First-principles data

Formula, Symmetry, Theory, Mean distance from C to its 5 nearest neighbours [Å]
Ta6C5N, "Amm2, no. 38", r2SCAN, 2.187